DFT results

When Cu2MnSiSe4 (I-42m) is calculated with PET-OMat-S+D3(BJ) (machine-learned potential), the elastic constant C44 is 33.44 GPa, the Poisson's ratio (Hill average) is 0.346, the longitudinal speed of sound in a polycrystal is 4.510 km/s, the transverse speed of sound in a polycrystal is 2.188 km/s and the elastic Debye temperature is 264.8 K.

When D019 Fe3Ga (biaxially strained by +1.6% in the (10-10) plane) is calculated with DFT (PBEsol), the lattice constant c is 4.178 Å, the density is 8.371 g/cm³, the mean distance to the nearest neighbour is 2.456 Å, the shortest distance from Fe to its first shell of neighbours is 2.431 Å, the longest distance from Fe to its first shell of neighbours is 2.696 Å and the strain normal to the (10-10) plane is -1.272 %.

When NaLiCd2I6 (Cm) is calculated with r2SCAN0, the calculated band gap is 4.27 eV.

We ran HSEsol on CaReF6 (R-3) (biaxially strained by +2% in the (11-20) plane) and found that its volume is 18.4 Å³ per atom.

We ran optB88-vdW on Ti2TaCu6 (P6/mmm) (remark: doubtful: it includes the strain energy of another functional's geometry) and found that its formation energy is -0.07 eV per atom.

We ran DFT-LDA on Pt2CuAl (Fm-3m) (remark: without LO-TO splitting) and found that its highest zone-center phonon frequency is 286 cm⁻¹.

We ran r2SCAN meta-GGA on Fr2MnI2Cl4 (I4/mmm) (biaxially strained by +0.5% in the (001) plane) and found that its strain normal to the (001) plane is -1.221 %.

We ran WC on LuNbO4 (P2/c) (remark: doubtful: it includes the strain energy of another functional's geometry) and found that its formation energy is -3.22 eV per atom.

We ran r2SCAN meta-GGA on RbCaSbI6 (P312) (remark: without LO-TO splitting) and found that its highest zone-center phonon frequency is 185 cm⁻¹.

We ran PBEsol+U on LuIr (P6_3/mmc) and found that its density of states within about 0.2 eV of the Fermi level is 0.958 states/eV per atom and its mean Fermi velocity is 3.720 10⁵ m/s.

When In3Te4 (R-3m) (biaxially strained by -1% in the (0001) plane) is calculated with rVV10, the lowest optical phonon at the zone centre (negative if imaginary) is 17.23 cm⁻¹.

When GaPSSe3 (P1) (biaxially strained by +0.5% in the (001) plane) is calculated with r2SCAN meta-GGA (remark: without LO-TO splitting), the highest zone-center phonon frequency is 507 cm⁻¹.

We ran rev-vdW-DF2 on GaSiS (R-3m) and found that its formation energy is -0.46 eV per atom.

We ran r2SCAN meta-GGA on Ag2ZnSiTe4 (I-42m) (remark: without LO-TO splitting) and found that its highest zone-center phonon frequency is 343 cm⁻¹.

When Sc2S (P4/nmm) (+1.5% biaxial (100) strain at constant perpendicular cell length) is calculated with HSE06 hybrid DFT, the calculated band gap is 0.00 eV.

We ran DFT (PBEsol) on TiMnGa2 (P4/mmm) and found that its net magnetic moment is 0.60 μB per atom.